First-principles data

DFT (r2SCAN) gives Y4GeS3 in Pm-3m a ρ_calc of 4.89 g cm⁻³, an energy relative to competing phases of 9 meV per atom, a cohesive energy (E_coh) of 5.68 eV/atom and a D(E_F) of 0.30 per eV per atom.

DFT (r2SCAN) gives ZrNb2C2 in Immm a ρ_calc of 7.06 g cm⁻³, an energy relative to competing phases of 14 meV per atom, a cohesive energy (E_coh) of 7.50 eV/atom and a D(E_F) of 0.29 per eV per atom.

DFT (r2SCAN) predicts that Cu2BeGeSe4 in I-4 has a fully quasi-harmonic mean linear thermal expansivity at T = 300 K computed with r2SCAN of 10.7 ×10⁻⁶ K⁻¹ and a percentage of the positive CTE contribution offset by negative-Grüneisen modes at 300 K (r2SCAN) of 2 %.

DFT (r2SCAN) gives ordered In0.5Al0.5N in Pna21 a maximum directional lattice thermal conductivity at 300 K from the Boltzmann transport equation with r2SCAN of 53.87 W m⁻¹ K⁻¹ and a relative increase in r²SCAN κ_lat at T = 300 K on removing phonon-isotope scattering of 0.48 %.

r2SCAN+rVV10 gives Sc2Si in Pnma a volume per atom of 20.3 Å^3/atom.

r2SCAN with independent particles and HSE06's gap gives wurtzite-stannite Cu2ZnGeS4 in Pmn21 a polarization-dependent absorption edge shift of 0.20 eV, an electronic contribution to the relative permittivity at the independent-particle level of 6.96, a photovoltaic efficiency limit for an absorber thickness of 500 nm of 22.9 % and an absorption coefficient at 589 nm of 2.91 per μm. Measurements on Cu2ZnGeS4 (phase not stated) find an electronic permittivity of 6.3 (Sellmeier extrapolation to infinite wavelength, spectroscopic ellipsometry).

DFT (r2SCAN) gives CaMgPd in Pnma a ρ_calc of 4.23 g cm⁻³, an energy relative to competing phases of -22 meV per atom, a cohesive energy (E_coh) of 3.23 eV/atom and a D(E_F) of 0.40 per eV per atom.

optB86b-vdW predicts that GeSbTe3 in R3m has a formation enthalpy of -0.07 eV/atom.